{"compound": "TiSe₅", "space_group": "Cmcm", "method": "rev-vdW-DF2", "mass per unit volume [g/cm3]": 5.05, "formation energy ΔEcp relative to the most competing phases [meV/atom]": -11, "D(EF) [per eV per atom]": 0.01}
{"compound": "Bi₂SnZn", "space_group": "I-42d", "method": "r2SCAN+rVV10", "mass per unit volume [g/cm3]": 7.34, "formation energy ΔEcp relative to the most competing phases [meV/atom]": 76, "crystal binding energy relative to isolated atoms [eV atom⁻¹]": 2.48, "D(EF) [per eV per atom]": 0.05}
{"compound": "GaCu₃Na₄O₈", "space_group": "C2/m", "method": "r2SCAN+U", "mass per unit volume [g/cm3]": 4.58, "formation energy ΔEcp relative to the most competing phases [meV/atom]": 39}
{"compound": "Cu3HgTe2", "space_group": "C2/m", "method": "r2SCAN+rVV10", "mass per unit volume [g/cm3]": 7.98, "formation energy ΔEcp relative to the most competing phases [meV/atom]": 49, "crystal binding energy relative to isolated atoms [eV atom⁻¹]": 3.06, "D(EF) [per eV per atom]": 0.29}
{"compound": "Sn₄Pt", "space_group": "Ccce", "method": "r2SCAN+rVV10", "mass per unit volume [g/cm3]": 9.45, "formation energy ΔEcp relative to the most competing phases [meV/atom]": 14, "crystal binding energy relative to isolated atoms [eV atom⁻¹]": 4.26, "D(EF) [per eV per atom]": 0.27}
{"compound": "Y2Ni2Ga", "space_group": "Immm", "method": "r2SCAN", "mass per unit volume [g/cm3]": 6.60, "formation energy ΔEcp relative to the most competing phases [meV/atom]": -11, "crystal binding energy relative to isolated atoms [eV atom⁻¹]": 4.63, "D(EF) [per eV per atom]": 0.57}
{"compound": "AlInSrTe₄", "space_group": "P4/nbm", "method": "r2SCAN", "mass per unit volume [g/cm3]": 4.90, "formation energy ΔEcp relative to the most competing phases [meV/atom]": -5, "crystal binding energy relative to isolated atoms [eV atom⁻¹]": 3.38}
{"compound": "Sb₈S₃", "space_group": "R-3m", "method": "r2SCAN+rVV10", "mass per unit volume [g/cm3]": 5.80, "formation energy ΔEcp relative to the most competing phases [meV/atom]": 59, "crystal binding energy relative to isolated atoms [eV atom⁻¹]": 2.96, "D(EF) [per eV per atom]": 0.05}
{"compound": "Mg2InSbN4", "space_group": "Pc", "method": "r2SCAN", "mass per unit volume [g/cm3]": 5.07, "formation energy ΔEcp relative to the most competing phases [meV/atom]": 8, "crystal binding energy relative to isolated atoms [eV atom⁻¹]": 3.88}
{"compound": "V₈MgO₂₀", "space_group": "Pm", "method": "r2SCAN+rVV10", "mass per unit volume [g/cm3]": 3.53, "formation energy ΔEcp relative to the most competing phases [meV/atom]": 45, "crystal binding energy relative to isolated atoms [eV atom⁻¹]": 5.95}
{"compound": "Zn3BeO4", "space_group": "I-42m", "method": "r2SCAN", "mass per unit volume [g/cm3]": 5.42, "formation energy ΔEcp relative to the most competing phases [meV/atom]": 39, "crystal binding energy relative to isolated atoms [eV atom⁻¹]": 4.38}
{"compound": "Al₃GaO₆", "space_group": "P-1", "method": "r2SCAN", "mass per unit volume [g/cm3]": 4.27, "formation energy ΔEcp relative to the most competing phases [meV/atom]": 12, "crystal binding energy relative to isolated atoms [eV atom⁻¹]": 6.06}
{"compound": "In₂MgH₂F₆", "space_group": "C2/m", "system": "no spin", "method": "r2SCAN+rVV10", "mass per unit volume [g/cm3]": 4.60, "crystal binding energy relative to isolated atoms [eV atom⁻¹]": 3.88}
{"compound": "ZnHgMg₂Se₄", "space_group": "I-42m", "method": "r2SCAN", "mass per unit volume [g/cm3]": 5.02, "formation energy ΔEcp relative to the most competing phases [meV/atom]": 14, "crystal binding energy relative to isolated atoms [eV atom⁻¹]": 2.93}
{"compound": "AuLaSb₂", "space_group": "P4/nmm", "method": "r2SCAN", "mass per unit volume [g/cm3]": 9.07, "formation energy ΔEcp relative to the most competing phases [meV/atom]": 39, "crystal binding energy relative to isolated atoms [eV atom⁻¹]": 3.98, "D(EF) [per eV per atom]": 0.24}
{"compound": "Tl₃Na", "space_group": "I4/mmm", "method": "r2SCAN", "mass per unit volume [g/cm3]": 9.39, "formation energy ΔEcp relative to the most competing phases [meV/atom]": 2, "crystal binding energy relative to isolated atoms [eV atom⁻¹]": 1.93, "D(EF) [per eV per atom]": 0.50}
{"compound": "PbTi₂Sc", "space_group": "Cmcm", "method": "r2SCAN", "mass per unit volume [g/cm3]": 6.87, "formation energy ΔEcp relative to the most competing phases [meV/atom]": -14, "crystal binding energy relative to isolated atoms [eV atom⁻¹]": 4.38, "D(EF) [per eV per atom]": 0.53}
{"compound": "Mo₂Y₂C₃", "space_group": "C2/m", "method": "r2SCAN", "mass per unit volume [g/cm3]": 6.49, "formation energy ΔEcp relative to the most competing phases [meV/atom]": -58, "crystal binding energy relative to isolated atoms [eV atom⁻¹]": 6.50, "D(EF) [per eV per atom]": 0.22}
{"compound": "NpTh₃N₆", "space_group": "R-3", "method": "r2SCAN", "mass per unit volume [g/cm3]": 9.90, "formation energy ΔEcp relative to the most competing phases [meV/atom]": -50, "crystal binding energy relative to isolated atoms [eV atom⁻¹]": 6.84}
{"compound": "silver zinc tin sulfide", "space_group": "I-42m", "observed": "Ag2ZnSnS4 (pirquitasite, I-4): density 4.822 g/cm³ (calculated from X-ray cell, X-ray diffraction)", "method": "r2SCAN", "mass per unit volume [g/cm3]": 4.78, "formation energy ΔEcp relative to the most competing phases [meV/atom]": 20, "crystal binding energy relative to isolated atoms [eV atom⁻¹]": 3.27}
{"compound": "NaY2Te3", "space_group": "Immm", "method": "r2SCAN+rVV10", "mass per unit volume [g/cm3]": 5.44, "formation energy ΔEcp relative to the most competing phases [meV/atom]": 14, "crystal binding energy relative to isolated atoms [eV atom⁻¹]": 4.45, "D(EF) [per eV per atom]": 0.35}
{"compound": "PbTlCs", "space_group": "Cm", "method": "r2SCAN", "mass per unit volume [g/cm3]": 6.73, "formation energy ΔEcp relative to the most competing phases [meV/atom]": 10, "crystal binding energy relative to isolated atoms [eV atom⁻¹]": 2.12, "D(EF) [per eV per atom]": 0.39}
{"compound": "Sc₃As₂S", "space_group": "Immm", "method": "r2SCAN", "mass per unit volume [g/cm3]": 4.47, "formation energy ΔEcp relative to the most competing phases [meV/atom]": -5, "crystal binding energy relative to isolated atoms [eV atom⁻¹]": 5.26, "D(EF) [per eV per atom]": 0.28}
{"compound": "InAgGeSe₄", "space_group": "I-4", "method": "r2SCAN+rVV10", "mass per unit volume [g/cm3]": 5.57, "formation energy ΔEcp relative to the most competing phases [meV/atom]": -17, "crystal binding energy relative to isolated atoms [eV atom⁻¹]": 3.38}
{"compound": "InSiS", "space_group": "R-3m", "method": "r2SCAN+rVV10", "mass per unit volume [g/cm3]": 3.98, "formation energy ΔEcp relative to the most competing phases [meV/atom]": 35, "crystal binding energy relative to isolated atoms [eV atom⁻¹]": 3.95}
{"compound": "Pd4Al3Ge", "space_group": "R3", "method": "r2SCAN", "mass per unit volume [g/cm3]": 8.25, "formation energy ΔEcp relative to the most competing phases [meV/atom]": 24, "crystal binding energy relative to isolated atoms [eV atom⁻¹]": 4.66, "D(EF) [per eV per atom]": 0.20}
{"compound": "Mo5Se4", "space_group": "I4/m", "system": "no spin", "method": "r2SCAN", "mass per unit volume [g/cm3]": 7.72, "crystal binding energy relative to isolated atoms [eV atom⁻¹]": 4.53, "D(EF) [per eV per atom]": 0.33}
{"compound": "In₅NiHo", "space_group": "P4/mmm", "method": "r2SCAN+rVV10", "mass per unit volume [g/cm3]": 8.72, "formation energy ΔEcp relative to the most competing phases [meV/atom]": 3, "D(EF) [per eV per atom]": 0.41}
{"compound": "IrLa₅Se₄", "space_group": "I4/mmm", "method": "optB86b-vdW", "mass per unit volume [g/cm3]": 7.21, "formation energy ΔEcp relative to the most competing phases [meV/atom]": 17, "D(EF) [per eV per atom]": 0.68}
{"compound": "Cu₃Pd₂Tb", "space_group": "P6/mmm", "method": "r2SCAN", "mass per unit volume [g/cm3]": 9.88, "formation energy ΔEcp relative to the most competing phases [meV/atom]": 21, "D(EF) [per eV per atom]": 0.28}
{"compound": "hexagonal lithium peroxide", "space_group": "P6₃/mmc", "observed": "density 2.31 g/cm³ (hexagonal, 298 K)", "method": "r2SCAN", "mass per unit volume [g/cm3]": 2.38, "formation energy ΔEcp relative to the most competing phases [meV/atom]": -38}
{"compound": "Nb₅Sr₃O₁₅", "space_group": "C2/m", "method": "r2SCAN", "mass per unit volume [g/cm3]": 5.12, "formation energy ΔEcp relative to the most competing phases [meV/atom]": 28, "crystal binding energy relative to isolated atoms [eV atom⁻¹]": 6.59, "D(EF) [per eV per atom]": 0.16}